Compound, System, Functional, Remark, Result
elementary step AlH₂(N(CH₃)₃)* → AlH(N(CH₃)₃)* + H* over the Ni(111) slab, -, harmonic transition-state theory on optB88-vdW//rev-vdW-DF2, the same calculation in rev-vdW-DF2 missed its lab check on barriers, "200 °C forward rate constant, log10(k/s⁻¹) 13.0; 300 °C forward rate constant, log10(k/s⁻¹) 13.1; 400 °C forward rate constant, log10(k/s⁻¹) 13.1; log10 of the site-normalized backward rate constant in s⁻¹ at unit coverages, 300 °C 11.5"
reaction Rh(cod)(Cp)* → Rh(cyclo[CH2CH2CHCHCH2CHCHCH])(Cp)* + H* on Rh(111) precovered with 5.7 NH per nm², "1.57 nm² cell, cod: 1,5-cyclooctadiene", harmonic transition-state theory on rev-vdW-DF2, "this method missed its lab check on clean surfaces' barriers; may be too fast, as any rise to the separated fragments isn't counted", "200 °C forward rate constant, log10(k/s⁻¹) 0.5; 300 °C forward rate constant, log10(k/s⁻¹) 2.7; 400 °C forward rate constant, log10(k/s⁻¹) 4.3; log10 γ (reaction probability per gas-phase collision with the surface, no blocking by the layer, 300 °C) -6.5"
"PF₂* dissociation to PF* + F* on Si-terminated RhSi(011), a MnP-type structure indexed with b < a < c", -, harmonic transition-state theory on rev-vdW-DF2, this method missed its lab check on barriers, "200 °C forward rate constant, log10(k/s⁻¹) 10.0; 300 °C forward rate constant, log10(k/s⁻¹) 10.5; 400 °C forward rate constant, log10(k/s⁻¹) 10.8; log10 of the site-normalized backward rate constant in s⁻¹ at unit coverages, 300 °C 0.7"
the reaction Rh(CH2CHCH2)2* → Rh(CH2CHCH2)* + CH2CHCH2* on Al/Rh-terminated RhAl(110), -, harmonic transition-state theory on RPBE//rev-vdW-DF2, -, "200 °C forward rate constant, log10(k/s⁻¹) 9.8; 300 °C forward rate constant, log10(k/s⁻¹) 10.6; 400 °C forward rate constant, log10(k/s⁻¹) 11.1; log10 of the site-normalized backward rate constant in s⁻¹ at unit coverages, 300 °C 7.1"
elementary step SiH₃OC(CH₃)(CHC(CH₃)(O))* → SiH₂OC(CH₃)(CHC(CH₃)(O))* + H* over the Ir(111) slab, -, harmonic transition-state theory on rev-vdW-DF2, "this method missed its lab check on barriers; a lower, chelated state may have been missed; the barrier may be far too high, as the path may not begin at the reactant's lowest pose; it probably has a faster way to split; no saddle was found on the path; further bonds break past the saddle", "200 °C forward rate constant, log10(k/s⁻¹) 7.2; 300 °C forward rate constant, log10(k/s⁻¹) 8.5; 400 °C forward rate constant, log10(k/s⁻¹) 9.4"
CH₃CH* + O* -> CH₂CH* + OH* on Cu (111), -, harmonic transition-state theory on optB88-vdW//rev-vdW-DF2, the same calculation in rev-vdW-DF2 missed its lab check on barriers, "log10(k_f/s⁻¹) at 200 °C, per site at unit coverages 7.1; log10(k_f/s⁻¹) at 300 °C, per site at unit coverages 8.0; log10(k_f/s⁻¹) at 400 °C, per site at unit coverages 8.7; log10 of the site-normalized backward rate constant in s⁻¹ at unit coverages, 300 °C 4.2"
Ta(NH)F₂(ads) → TaNF₂(ads) + H(ads) on ε-TaN(101̄1) (N termination), -, harmonic transition-state theory on r²SCAN+rVV10//rev-vdW-DF2, the same calculation in rev-vdW-DF2 missed its lab check on barriers, "200 °C forward rate constant, log10(k/s⁻¹) 4.2; 300 °C forward rate constant, log10(k/s⁻¹) 5.8; 400 °C forward rate constant, log10(k/s⁻¹) 6.9; log10 of the site-normalized backward rate constant in s⁻¹ at unit coverages, 300 °C -2.1"
the reaction cyclo[CH2CH2CH2CHCH]* → cyclo[CH2CH2CHCHCH]* + H* on Si-terminated NbSi2(10-12), -, harmonic transition-state theory on rev-vdW-DF2, "this method missed its lab check on barriers; the barrier may be too low, as DFT didn't follow the whole path", "200 °C forward rate constant, log10(k/s⁻¹) 5.6; 300 °C forward rate constant, log10(k/s⁻¹) 6.9; 400 °C forward rate constant, log10(k/s⁻¹) 7.8; log10 of the site-normalized backward rate constant in s⁻¹ at unit coverages, 300 °C 5.6; log10 γ at 300 °C, γ = reaction probability per gas-surface collision -1.7"
reaction Al(CH3CH(CH2)CH3)(CH2CHCH2)* → Al(CH3CH(CH2)CH3)* + CH2CHCH2* on Al/Co-terminated CoAl(110), -, harmonic transition-state theory on RPBE//rev-vdW-DF2, -, "200 °C forward rate constant, log10(k/s⁻¹) 11.0; 300 °C forward rate constant, log10(k/s⁻¹) 11.4; 400 °C forward rate constant, log10(k/s⁻¹) 11.6; log10 of the site-normalized backward rate constant in s⁻¹ at unit coverages, 300 °C 8.1"
CHNH(ads) → CNH(ads) + H(ads) on CoSi₂(110) with mixed Co/Si termination, -, harmonic transition-state theory on r²SCAN+rVV10//rev-vdW-DF2, the same calculation in rev-vdW-DF2 missed its lab check on barriers, "200 °C forward rate constant, log10(k/s⁻¹) 0.9; 300 °C forward rate constant, log10(k/s⁻¹) 3.0; 400 °C forward rate constant, log10(k/s⁻¹) 4.5; log10 of the site-normalized backward rate constant in s⁻¹ at unit coverages, 300 °C 6.6"
reaction MoCp(CO)2(NO)* → MoCp(CO)2* + NO* on Mo(110) precovered with 11.4 H per nm², in-plane cell area 1.75 nm², harmonic transition-state theory on optB88-vdW//rev-vdW-DF2, "the same calculation in rev-vdW-DF2 missed its lab check on clean surfaces' barriers; an adsorbed state may be short-lived; only an estimate, as no saddle converged; may be too fast, as any rise to the separated fragments isn't counted", "200 °C forward rate constant, log10(k/s⁻¹) 6.5; 300 °C forward rate constant, log10(k/s⁻¹) 7.7; 400 °C forward rate constant, log10(k/s⁻¹) 8.5"
the reaction Si3H8* → SiH3SiH2* + SiH3* on Ni/Si-terminated NiSi(111) precovered with 2.6 Si per nm², 1.16 nm² cell, harmonic transition-state theory on RPBE//rev-vdW-DF2, "DFT didn't follow the whole path; the reactant is unbound in this method, so this means little", "200 °C forward rate constant, log10(k/s⁻¹) -0.5; 300 °C forward rate constant, log10(k/s⁻¹) 1.5; 400 °C forward rate constant, log10(k/s⁻¹) 2.8"
CH₃CH(CH₃)NCHCHNC(CH₃)CH₃(ads) → CH₃CH(CH₃)NCHCHNC(CH₂)CH₃(ads) + H(ads) on NiAl(110) with mixed Al/Ni termination, -, harmonic transition-state theory on optB88-vdW//rev-vdW-DF2, the same calculation in rev-vdW-DF2 missed its lab check on barriers, "200 °C forward rate constant, log10(k/s⁻¹) 4.9; 300 °C forward rate constant, log10(k/s⁻¹) 6.3; 400 °C forward rate constant, log10(k/s⁻¹) 7.2; log10 of the site-normalized backward rate constant in s⁻¹ at unit coverages, 300 °C 8.7"
reaction Co(cyclo[CCHCHCHCH])(Cp)* → Co(Cp)* + cyclo[CCHCHCHCH]* on Co(0001), -, harmonic transition-state theory on optB88-vdW//rev-vdW-DF2, the same calculation in rev-vdW-DF2 missed its lab check on barriers; the saddle has no imaginary mode on a rigid slab, "200 °C forward rate constant, log10(k/s⁻¹) 5.3; 300 °C forward rate constant, log10(k/s⁻¹) 6.7; 400 °C forward rate constant, log10(k/s⁻¹) 7.6; log10 of the site-normalized backward rate constant in s⁻¹ at unit coverages, 300 °C 11.4"
cyclo[CH(SiCl₂)CHCHCHCH](ads) → cyclo[CH(SiCl)CHCHCHCH](ads) + Cl(ads) over Si-terminated NiSi₂ (111), -, harmonic transition-state theory on rev-vdW-DF2, this method missed its lab check on barriers, "200 °C forward rate constant, log10(k/s⁻¹) 3.4; 300 °C forward rate constant, log10(k/s⁻¹) 5.1; 400 °C forward rate constant, log10(k/s⁻¹) 6.2; log10 of the site-normalized backward rate constant in s⁻¹ at unit coverages, 300 °C 5.7"
the reaction Ru(chd)(CO)3* → Ru(cyclo[CH2CHCHCHCHCH])(CO)3* + H* on Ru(0001) precovered with 7.5 NH per nm², "1.59 nm² cell, chd: 1,3-cyclohexadiene", harmonic transition-state theory on rev-vdW-DF2, "this method missed its lab check on clean surfaces' barriers; a lower path, on which other bonds change too, may exist; may be too fast, as any rise to the separated fragments isn't counted", "200 °C forward rate constant, log10(k/s⁻¹) -1.9; 300 °C forward rate constant, log10(k/s⁻¹) 0.9; 400 °C forward rate constant, log10(k/s⁻¹) 2.8; log10 γ (reaction probability per gas-phase collision with the surface, no blocking by the layer, 300 °C) 0.0"